DFT results

HISS predicts that a (11-20) slab of HfTi2SiC4 (P3m1) (5.0 Å film) (remark: doubtful: it includes the strain energy of another functional's geometry) has a surface formation energy of 2.09 J m-2. HISS+SOC gives a (010) slab of TiPdSi (Pnma) (7.5 Å film) (remark: doubtful: it includes the strain energy of another functional's geometry) a surface formation energy of 2.44 J m-2. DFT (LDA) gives the (11-20) surface of AlBNP (P3m1) (4.7 Å film) (remark: doubtful: it includes the strain energy of another functional's geometry) a surface formation energy of 1.72 J m-2. DFT-r2SCAN gives a (11-20) slab of Sc2AsSe (R-3m) (9.5 Å film) a surface formation energy of 1.21 J m-2. SCAN+rVV10 gives a (110) slab of Ca2YZn3 (P4/mmm) (10.1 Å film) (remark: doubtful: it includes the strain energy of another functional's geometry) a surface formation energy of 0.97 J m-2. BEEF-vdW predicts that a (001) slab of hafnium monoboride (Cmcm) (11.2 Å film) (remark: doubtful: it includes the strain energy of another functional's geometry) has a surface formation energy of 2.85 J m-2. rev-vdW-DF2 gives a (10-10) slab of In2AlPAs2 (P-3m1) (13.4 Å film) (remark: doubtful: it includes the strain energy of another functional's geometry) a surface formation energy of 0.66 J m-2. r2SCAN+rVV10 predicts that a (100) slab of MoPtNi2 (I-4m2) (5.4 Å film) has a surface formation energy of 3.13 J m-2. DFT-r2SCAN gives a (010) slab of Mg3Ga2Al (Ibam) (7.1 Å film) a surface formation energy of 0.72 J m-2. mBEEF gives the (101) surface of Ir3Si (I4/mcm) (6.6 Å film) (remark: doubtful: it includes the strain energy of another functional's geometry) a surface formation energy of 2.54 J m-2. MACE-MPA-0 (machine-learned potential) predicts that a (100) slab of LaRuGe3 (I4mm) (8.8 Å film) has a surface formation energy of 1.02 J m-2. DFT-HSE06 predicts that a (110) slab of half-Heusler TiNiSb (6.2 Å film) (remark: doubtful: it includes the strain energy of another functional's geometry) has a surface formation energy of 1.30 J m-2. DFT-r2SCAN predicts that a (110) slab of V2CrMn (Fm-3m) (8.1 Å film) has a surface formation energy of 3.36 J m-2. DFT-HSE06 gives a (101) slab of Sr5Ca (P4/mmm) (13.2 Å film) (remark: doubtful: it includes the strain energy of another functional's geometry) a surface formation energy of 0.37 J m-2. DFT-PBEsol gives a (110) slab of Ag2HgGeSe2Te2 (Fmm2) (12.3 Å film) (remark: doubtful: the cells may differ in a second way, such as a distortion that only some of them made, so their differences needn't come from the stated change) a surface formation energy of 0.36 J m-2. PET-OMat-S (machine-learned potential) predicts that a (110) slab of Co4PdNi (Amm2) (4.3 Å film) has a surface formation energy of 2.17 J m-2. r2SCAN+SOC gives the (100) surface of LaPdZnGa2 (I-4m2) (4.3 Å film) (remark: doubtful: it includes the strain energy of another functional's geometry) a surface formation energy of 1.21 J m-2. PET-OMat-S (machine-learned potential) gives a (100) slab of Al5NP3As (Imm2) (5.6 Å film) a surface formation energy of 0.88 J m-2. DFT-HSE06 predicts that a (11-20) slab of AgZn2Ga (R3m) (5.8 Å film) (remark: doubtful: it includes the strain energy of another functional's geometry) has a surface formation energy of 0.71 J m-2. DFT-PBEsol predicts that a (0001) slab of Mg3La (P63/mmc) (5.2 Å film) has a surface formation energy of 0.83 J m-2. DFT-PBEsol gives a (10-10) slab of EuHgPb (P63mc) (17.2 Å film) a surface formation energy of 0.87 J m-2. DFT-HSE06 predicts that a (11-20) slab of Ba2MgAu (R3m) (9.5 Å film) (remark: doubtful: it includes the strain energy of another functional's geometry) has a surface formation energy of 0.41 J m-2. DFT-r2SCAN predicts that the (001) surface of LaSbO4 (I41/a) (5.8 Å film) has a surface formation energy of 0.88 J m-2. DFT-HSE06 predicts that the (010) surface of Ag5Al (Cmmm) (12.1 Å film) (remark: doubtful: it includes the strain energy of another functional's geometry) has a surface formation energy of 0.89 J m-2.